DFT results

With PBEsol, we obtain for the band of the umbrella of SnH3 bonded to Si (one mode per cell) at the reacting site after the step SnH4(g) → SnH3* + H* (at two bonded surface atoms (bare Si and bare Si)) on Si(110) slab with H atoms on the remaining surface sites (cell covering 1.3 square nanometres) (remark: not checked against measurements; the product may have lower forms) an absolute IR intensity A per cell (E-field perpendicular to the surface) of 95 km/mol.
With HSE06, we obtain for Si on Hf's site next to a vacancy of O in monoclinic HfO2 (P21/c) (on the O site with 3 Hf neighbours at a mean 2.08 Å, net spin 0 μB at charge 0 and 1 μB at charge -1) (remark: such values missed their lab check) a reorganization energy in charge state 0, from the optimized geometry of charge state -1 of 1.19 eV.